{"formula": "N vacancy near the interface of SiO2 on Si3N4 (model 2)", "case": "6.3 Å into the amorphous Si3N4 from interface 2, at a site bonded to 3 Si", "xc": "HISS", "remark": "one site in one model; the glass itself may hold the carrier; the defect moves or rebonds away from this site; not converged with the cell's size; the same calculation in HSE06 missed its lab check", "transition level above valence band of amorphous Si3N4 (-1/-3) [eV]": 4.69}
{"formula": "interstitial H near the a-Al2O3/a-Si3N4 interface", "case": "1.1 Å into the amorphous Si3N4 from interface 2, bonded to 1 O at charge +1, bonded to 1 Al + 1 Si at charge -1", "xc": "r²SCAN", "remark": "one site in one model; a metastable level in HSE06; its depth differs with its charge; the same calculation in HSE06 missed its lab check", "transition level above valence band of amorphous Si3N4 (+1/0) [eV]": 1.56}
{"formula": "Si3N4/GaN(1-100) interface with a nearby nitrogen vacancy", "case": "5.2 Å into the amorphous Si3N4 from interface 2, at a site bonded to 3 Si", "xc": "HSE06", "remark": "one site in one model; one charge is only metastable; this method missed its lab check", "transition level above valence band of amorphous Si3N4 (+1/-1) [eV]": 2.96, "transition level below conduction band of amorphous Si3N4 (+1/-1) [eV]": 1.49, "transition level above valence band of GaN (0/-1) [eV]": 3.84, "transition level below conduction band of GaN (0/-1) [eV]": -0.63, "transition level above valence band of amorphous Si3N4 (0/-1) [eV]": 2.92, "transition level below conduction band of amorphous Si3N4 (0/-1) [eV]": 1.52}